Simulation summary

r²SCAN predicts that the (001) surface of Zr2Pd2GaBi in I-42d (ending in 2 Pd over Zr) has a work function of 3.81 eV.
HSE06 gives the Mg-Ca pair (Mg$_{Ga}$–Ca$_{Ga}$) in wurtzite GaN (remark: shallow levels aren't counted) a most negative thermodynamically stable charge state of -2 e.
r²SCAN gives a neutral Th vacancy in Th3Au3Pb4 in I-43d (Th-rich) a formation enthalpy of 3.75 eV.
r2SCAN+rVV10 gives Ni$_2$MnTe$_6$ in C2/m, no. 12 a computed energy band gap of an isolated layer of 0.00 eV.
r2SCAN+rVV10 predicts that the neutral Ag vacancy in Rb$_2$AgTaS$_4$ in Fddd, no. 70 (Ag-rich) has a formation enthalpy of 1.57 eV.
r2SCAN+rVV10 gives the (103) surface plane of SnGe$_4$Te$_5$ in Immm, no. 71 (GeTe-terminated, with GeTe and SnTe beneath) a surface energy of 0.38 J m-2.
r2SCAN with HSE06 band edges predicts that N replacing O in Mg$_5$(BO$_3$)$_3$F in Pnma, no. 62 (site 8d at 0.05 0.55 0.74) has a spectral width of the emission at room temperature (e⁻ capture, initial q = 0) of 0.93 eV.
r²SCAN gives the (010) surface plane of 2-MnP$_4$ (P-terminated, with P and Mn beneath, from the bulk band edges) an electron affinity χ of 4.69 eV.
r2SCAN with HSE06 band edges predicts that interstitial Sr in SrV2O6 in C2/m (in the growth that favours it most) (remark: further charges may be stable; The perfect crystal gains by a distortion that a defect or a carrier set off in another calculation, so it is probably unstable at 0 K, and these numbers are for the undistorted form) has an energy of formation for net charge +2 with the electron chemical potential at the VBM of -1.91 eV and an energy of formation for net charge +1 with the electron chemical potential at the VBM of 1.15 eV.
HSE06 gives the (100) surface plane of C$_{22}$H$_{34}$Co$_2$N$_2$O$_{20}$ in P$\bar{1}$, no. 2 (terminated by O (out of CO), with half a plane of H, O, CO, half a plane of H, H, C (out of CO) and C beneath, from the bulk band edges) a VBM depth below vacuum of 7.30 eV.
r2SCAN with HSE06 band edges predicts that the Nb vacancy in Nb$_2$MoO$_8$ in P1, no. 1 (site 1a at 0.37 0.13 0.26) (remark: further charges may be stable) has a number of unpaired electrons (q = +1) of 0.00, a number of unpaired electrons (q = 0) of 1, a number of unpaired electrons (q = -1) of 2 and a number of unpaired electrons (q = -5) of 0.00.
r²SCAN predicts that S on O's site next to interstitial H in α-quartz SiO2 in P3221 has a trap level E$_t$ − E$_v$ (+1/−1) of 4.12 eV.
HSE06 predicts that S on the As site in Ga$_5$As$_3$S$_3$ in Pmm2, no. 25 (site 1c at 0.5 0 0.26) has a trap level E$_t$ − E$_v$ (+1/0) of 1.69 eV and a trap depth E$_c$ − E$_t$ (+1/0) of 0.02 eV.
r2SCAN with HSE06 band edges predicts that N replacing O in Sr$_6$YAl(BO$_3$)$_6$ in R$\bar{3}$, no. 148 (site 18f at 0.03 0.87 0.15) has a number of unpaired electrons (q = +1) of 0.00, a number of unpaired electrons (q = 0) of 1 and a number of unpaired electrons (q = -1) of 0.00.
r2SCAN+rVV10 gives a self-trapped electron polaron in ScOCl in Pmmn, no. 59 an energy gain upon self-trapping of 0.48 eV, an energy level below the conduction band minimum of 1.27 eV and a structural distortion energy ΔE$_{dist}$ of 0.79 eV.
r²SCAN gives the (110) surface plane of gamma-TaON (O-terminated, with N beneath) an E − E$_{VBM}$ of occupied surface states of 0.23 eV and a direction-averaged surface stress (tensile positive) of 3.0 N/m.
r2SCAN+U+rVV10 gives Mo$_3$SCl$_7$ in P3m1, no. 156 a Mo–S nearest-neighbor distance of 2.45 Å and a Mo–Cl nearest-neighbor distance of 2.48 Å.
CCSD(T) embedded in RPA+ predicts that migration of the Pt interstitial in SiC (3C, q=+2) (remark: r2SCAN's value in the smaller cell, where this and the later corrections are taken, differs from the larger cell's by 0.27 eV; The region's orbitals weren't clearly set apart from the rest in both structures, so the two regions may not be alike; this method missed its lab check) has a migration energy E$_m$ for 3D transport of 2.00 eV.
r2SCAN with HSE06 band edges gives Cl replacing O in Cd$_3$(AsO$_4$)$_2$ in P2$_1$/c, no. 14 (site 4e at 0.12 0.56 0.11) a trap level E$_t$ − E$_v$ (+1/−1) of 3.03 eV and a trap depth E$_c$ − E$_t$ (+1/−1) of 0.48 eV.
r2SCAN+rVV10 with HSE06 band edges predicts that Se on Zn's site in Zn4TeSe3 in P-43m (in the growth that favours it most) (remark: further charges may be stable) has a defect formation energy with E$_F$ halfway between the VBM and CBM of 2.57 eV.
r²SCAN gives the (02$\bar{2}$1) surface plane of Ba$_3$SrIrO$_6$ in R$\bar{3}$c, no. 167 (O-terminated, with O, BaSrO (out of BaSrO$_2$) and O beneath and, on the other side, terminated by O (out of BaSrO$_2$), with Ba, Ir, Ba, O, O, BaSrO$_2$ and O beneath) a γ$_{avg}$ of 1.05 J m-2 and a mean tensile surface stress averaged over in-plane directions of 0.2 N/m.
r2SCAN with HSE06 band edges predicts that Co replacing Ca in SrCaNF in R3m, no. 160 (in the growth that favours it most) has a defect formation energy with E$_F$ halfway between the VBM and CBM of 1.49 eV.
r²SCAN predicts that the (10$\bar{1}$4) surface plane of double perovskite La$_2$MgGeO$_6$ (O-terminated, with O and La$_2$MgGeO$_2$ beneath) has a surface energy of 1.26 J m-2.
r2SCAN+rVV10 predicts that the (011) surface of Cs3AsSe4 in Pnma (ending in Se over Cs, from the bulk band edges) has a VBM depth below vacuum of 4.90 eV.
HSE06 gives the Si-Sc pair (Si$_{Hf}$–Sc$_{Hf}$) in HfO$_2$ in Pca2$_1$, no. 29 (remark: the host may rearrange around Sc_Hf–Si_Hf(+1)) a trap level E$_t$ − E$_v$ (+1/0) of 0.59 eV and a trap depth E$_c$ − E$_t$ (+1/0) of 5.49 eV.
r2SCAN+rVV10 gives the random-alloy phase of HfS$_{0.481}$Se$_{1.519}$ in P$\bar{3}$m1, no. 164 a ⟨d$_{NN}$(Hf–S)⟩ of 2.54 Å and a ⟨d$_{NN}$(Hf–Se)⟩ of 2.67 Å.
r2SCAN with HSE06 band edges predicts that F on O's site in Ca4NiO6 in R-3c (remark: further charges may be stable) has a trap level E$_t$ − E$_v$ (+1/0) of 1.49 eV and a trap depth E$_c$ − E$_t$ (+1/0) of 1.55 eV.
HSE06 predicts that the (40$\bar{1}$) surface plane of Sc$_2$GeTe$_4$ in C2/m, no. 12 (terminated by half a plane of Ge, with Te beneath, from the bulk band edges) has a VBM depth below vacuum of 4.97 eV.
r²SCAN gives the (10-11) surface of LaPd2Ga3 in P6/mmm (ending in half a plane of Ga over Pd) a surface energy of 1.29 J m-2.
r2SCAN+rVV10 predicts that the (010) surface plane of Sb$_4$Se$_3$S$_3$ in Pmc2$_1$, no. 26 (S-terminated, with Sb, S, Se and Sb beneath) has a computed surface bandgap E$_g$ of 1.03 eV.
r²SCAN gives the (112) surface plane of Ta$_3$B$_4$ in Immm, no. 71 (B-terminated, with TaB beneath) a direction-averaged surface stress (tensile positive) of 4.5 N/m.
DD-RSH-CAM predicts that the O vacancy in Lu$_3$B$_5$O$_{12}$ in Pmna, no. 53 (site 4h at 0 0.24 0.07) (remark: further charges may be stable) has a trap level E$_t$ − E$_v$ (+2/0) of 5.53 eV and a trap depth E$_c$ − E$_t$ (+2/0) of 3.46 eV.